r2SCAN+D3(BJ) gives trigonal Mo$_2$WS$_5$Te (P3m1) (remark: without LO-TO splitting) a highest-frequency Γ mode without LO–TO splitting of 464 cm⁻¹.
PBEsol gives orthorhombic SnCdPAs (I2$_1$2$_1$2$_1$) (biaxially strained by -2% in the (100) plane) (remark: without LO-TO splitting) a highest-frequency Γ mode without LO–TO splitting of 325 cm⁻¹.